Q: What does r²SCAN+rVV10 give for GaGeCO6 (Cmce, No. 64)?
A: The heat of formation is -1.64 eV atom⁻¹.

Task: estimate the DFT (r2SCAN) result for Sr4HfTiO8 (Cmmm, No. 65).
Answer: computed Eg (direct) 3.03 eV

Task: estimate the r²SCAN+rVV10 result for VAu5BeSb3 (C2/m, No. 12).
Answer: volume 19.6 Å^3/atom

Q: What does r²SCAN+rVV10 give for Y2NiSnSe6 (C2/m, No. 12)?
A: The maximum on-site magnetic moment is 1.34 μ_B, the magnetization is 0.00 T and the FM stabilisation energy against the most favourable competing order is -25 meV per magnetic atom.